Calculated properties

Formula  Case  Functional  Remark  Result
isolated Ti⁰–Pd⁰ atom pair  lowest-lying state found, measured from the free-atom dissociation limit  scalar-relativistic Hartree-Fock  not checked against measurements  interaction energy at a separation of 0.25 Å 10395.7 eV; interaction energy at a separation of 0.3 Å 6849.8 eV; interaction energy at a separation of 0.35 Å 4593.3 eV; interaction energy at a separation of 0.4 Å 3213.3 eV; interaction energy at a separation of 0.45 Å 2315.9 eV; interaction energy at a separation of 0.5 Å 1709.4 eV
isolated B⁰–Br⁰ atom pair  lowest-lying state found, measured from the free-atom dissociation limit  scalar-relativistic PBE0  not checked against measurements  interaction energy at a separation of 1.5 Å -2.067 eV; interaction energy at a separation of 1.6 Å -3.431 eV
isolated K⁰–Cu⁰ atom pair  lowest-lying state found, measured from the free-atom dissociation limit  scalar-relativistic r2SCAN  not checked against measurements  interaction energy at a separation of 1.8 Å 1.195 eV; interaction energy at a separation of 2 Å -0.236 eV; interaction energy at a separation of 2.2 Å -1.007 eV
isolated Be⁰–Os⁰ atom pair  lowest-lying state found, measured from the free-atom dissociation limit  scalar-relativistic PBE0  not checked against measurements; lacks spin-orbit coupling, which matters here  interaction energy at a separation of 0.7 Å 158.1 eV; interaction energy at a separation of 0.8 Å 94.10 eV; interaction energy at a separation of 0.9 Å 56.69 eV; interaction energy at a separation of 1 Å 34.92 eV; interaction energy at a separation of 1.1 Å 21.45 eV; interaction energy at a separation of 1.2 Å 13.14 eV
an isolated pair of neutral Br and Tl atoms  lowest electronic state found, relative to the separate atoms  scalar-relativistic PBE0  not checked against measurements  interaction energy at a separation of 0.8 Å 638.1 eV; interaction energy at a separation of 0.9 Å 392.7 eV; interaction energy at a separation of 1 Å 244.9 eV
isolated Ni⁰–Ge⁰ atom pair  lowest-lying state found, measured from the free-atom dissociation limit  scalar-relativistic MP2  not checked against measurements; less sure, as one determinant describes the pair poorly  interaction energy at a separation of 1 Å 94.24 eV; interaction energy at a separation of 2 Å -2.148 eV
isolated B⁰–Na⁰ atom pair  lowest-lying state found, measured from the free-atom dissociation limit  scalar-relativistic ωB97M-V  not checked against measurements  interaction energy at a separation of 2 Å -0.172 eV; interaction energy at a separation of 2.2 Å -0.646 eV
isolated Si⁰–Ta⁰ atom pair  lowest-lying state found, measured from the free-atom dissociation limit  scalar-relativistic MP2  not checked against measurements; lacks spin-orbit coupling, which matters here; less sure, as one determinant describes the pair poorly  interaction energy at a separation of 1.4 Å 18.95 eV; interaction energy at a separation of 1.8 Å 0.159 eV
homonuclear pair of neutral scandium atoms in isolation  lowest-lying state found, measured from the free-atom dissociation limit  scalar-relativistic ωB97M-V  not checked against measurements  interaction energy at a separation of 0.5 Å 906.7 eV; interaction energy at a separation of 0.6 Å 536.5 eV; interaction energy at a separation of 0.7 Å 318.5 eV; interaction energy at a separation of 0.8 Å 189.4 eV; interaction energy at a separation of 0.9 Å 119.5 eV; interaction energy at a separation of 1 Å 79.53 eV
isolated Ge⁰–In⁰ atom pair  lowest-lying state found, measured from the free-atom dissociation limit  scalar-relativistic ωB97M-V  not checked against measurements; the basis may hold a barely bound electron too tightly  interaction energy at a separation of 0.45 Å 3227.9 eV
an isolated pair of neutral Mo and Xe atoms  lowest electronic state found, relative to the separate atoms  scalar-relativistic Hartree-Fock  not checked against measurements  interaction energy at a separation of 2.4 Å 2.464 eV; interaction energy at a separation of 2.6 Å 1.403 eV; interaction energy at a separation of 2.8 Å 0.848 eV; interaction energy at a separation of 3 Å 0.541 eV; interaction energy at a separation of 3.25 Å 0.326 eV; interaction energy at a separation of 3.5 Å 0.202 eV
isolated Zr⁰–Mo⁰ atom pair  lowest-lying state found, measured from the free-atom dissociation limit  scalar-relativistic ωB97M-V  not checked against measurements  interaction energy at a separation of 0.3 Å 10162.9 eV; interaction energy at a separation of 0.35 Å 6864.6 eV; interaction energy at a separation of 0.4 Å 4890.8 eV; interaction energy at a separation of 0.45 Å 3446.0 eV; interaction energy at a separation of 0.5 Å 2466.6 eV; interaction energy at a separation of 0.6 Å 1372.7 eV
isolated Mn⁰–Mo⁰ atom pair  lowest-lying state found, measured from the free-atom dissociation limit  scalar-relativistic r2SCAN  not checked against measurements  interaction energy at a separation of 1.2 Å 31.35 eV; interaction energy at a separation of 1.3 Å 16.93 eV; interaction energy at a separation of 1.4 Å 8.529 eV; interaction energy at a separation of 1.5 Å 3.954 eV; interaction energy at a separation of 1.6 Å 1.662 eV; interaction energy at a separation of 1.8 Å 0.212 eV
isolated P⁰–Ir⁰ atom pair  lowest-lying state found, measured from the free-atom dissociation limit  scalar-relativistic LDA  not checked against measurements; lacks spin-orbit coupling, which matters here  interaction energy at a separation of 1.5 Å 2.786 eV; interaction energy at a separation of 1.6 Å -1.815 eV; interaction energy at a separation of 1.8 Å -5.918 eV; interaction energy at a separation of 2 Å -6.517 eV
isolated Mn⁰–Kr⁰ atom pair  lowest-lying state found, measured from the free-atom dissociation limit  scalar-relativistic r2SCAN  not checked against measurements  interaction energy at a separation of 0.25 Å 9370.0 eV; interaction energy at a separation of 0.3 Å 6170.9 eV; interaction energy at a separation of 0.35 Å 4187.7 eV; interaction energy at a separation of 0.4 Å 2853.9 eV; interaction energy at a separation of 0.45 Å 2017.6 eV; interaction energy at a separation of 0.5 Å 1477.0 eV
isolated B⁰–Ba⁰ atom pair  lowest-lying state found, measured from the free-atom dissociation limit  scalar-relativistic PBE0  not checked against measurements  interaction energy at a separation of 0.15 Å 9148.6 eV; interaction energy at a separation of 0.2 Å 5304.7 eV; interaction energy at a separation of 0.25 Å 3292.0 eV; interaction energy at a separation of 0.3 Å 2170.4 eV; interaction energy at a separation of 0.35 Å 1512.6 eV; interaction energy at a separation of 0.4 Å 1098.8 eV
isolated Kr⁰–Xe⁰ atom pair  lowest-lying state found, measured from the free-atom dissociation limit  scalar-relativistic PBE0  the same calculation in r2SCAN missed its lab check on noble gases' repulsion below 80 eV  interaction energy at a separation of 3.5 Å 0.097 eV; interaction energy at a separation of 3.75 Å 0.034 eV
an isolated pair of neutral Be and Fe atoms  lowest electronic state found, relative to the separate atoms  scalar-relativistic PBE0  not checked against measurements  interaction energy at a separation of 1.4 Å 2.439 eV; interaction energy at a separation of 1.5 Å 1.411 eV; interaction energy at a separation of 1.6 Å 0.785 eV; interaction energy at a separation of 1.8 Å -0.349 eV; interaction energy at a separation of 2 Å -0.746 eV
isolated Ni⁰–Te⁰ atom pair  lowest-lying state found, measured from the free-atom dissociation limit  scalar-relativistic ωB97M-V  not checked against measurements  interaction energy at a separation of 0.7 Å 672.3 eV; interaction energy at a separation of 0.8 Å 412.3 eV; interaction energy at a separation of 0.9 Å 257.0 eV; interaction energy at a separation of 1 Å 157.6 eV; interaction energy at a separation of 1.1 Å 96.90 eV; interaction energy at a separation of 1.2 Å 60.75 eV
isolated Cd⁰–In⁰ atom pair  lowest-lying state found, measured from the free-atom dissociation limit  scalar-relativistic Hartree-Fock  not checked against measurements  interaction energy at a separation of 1.4 Å 51.06 eV; interaction energy at a separation of 1.5 Å 33.79 eV; interaction energy at a separation of 1.6 Å 22.65 eV; interaction energy at a separation of 1.8 Å 10.64 eV; interaction energy at a separation of 2 Å 5.265 eV; interaction energy at a separation of 2.2 Å 2.571 eV
isolated Sc⁰–Hf⁰ atom pair  lowest-lying state found, measured from the free-atom dissociation limit  scalar-relativistic CCSD(T)  not checked against measurements; lacks spin-orbit coupling, which matters here  interaction energy at a separation of 2.2 Å -0.378 eV
isolated W⁰–Re⁰ atom pair  lowest-lying state found, measured from the free-atom dissociation limit  scalar-relativistic LDA  not checked against measurements  interaction energy at a separation of 0.45 Å 7311.9 eV; interaction energy at a separation of 0.5 Å 5136.3 eV; interaction energy at a separation of 0.6 Å 2589.4 eV; interaction energy at a separation of 0.7 Å 1394.8 eV; interaction energy at a separation of 0.8 Å 785.2 eV; interaction energy at a separation of 0.9 Å 452.5 eV
isolated I⁰–Ba⁰ atom pair  lowest-lying state found, measured from the free-atom dissociation limit  scalar-relativistic r2SCAN  not checked against measurements  interaction energy at a separation of 2.4 Å -0.920 eV; interaction energy at a separation of 2.6 Å -2.775 eV
isolated Se⁰–Zr⁰ atom pair  lowest-lying state found, measured from the free-atom dissociation limit  scalar-relativistic r2SCAN  not checked against measurements  interaction energy at a separation of 0.3 Å 8622.7 eV; interaction energy at a separation of 0.35 Å 5806.1 eV; interaction energy at a separation of 0.4 Å 4017.9 eV; interaction energy at a separation of 0.45 Å 2896.3 eV; interaction energy at a separation of 0.5 Å 2146.6 eV; interaction energy at a separation of 0.6 Å 1140.3 eV